Computed values

formula; case; method; remark; reactive adsorption energy relative to the gas-phase molecule (negative = exothermic) [eV]
SiH2Cl2 adsorbed on hydroxylated β-Ga2O3(010) with 5.8 terminal OH and 5.8 bridging OH per nm²; coverage 0.73 per nm², reacted: split into SiH2Cl (on O) and Cl (on Ga), 1 Si-Cl bond opened; ωB97M-V//r²SCAN+rVV10; "not checked against measurements; other products may be lower"; -1.77